Computed values

diamond(111), with one H on each top C atom, after adsorbing 1.1 HCl per nm², 0.88 nm² cell
functional: r²SCAN+rVV10
remark: a rebuilt layer, which a real surface needn't reach; from a provisional projection
average ICOHP of the H-C bonds for added H coordinated to 1 C: -10.28 eV
mean ICOBI per H–C bond, added H with 1 C neighbors: 0.85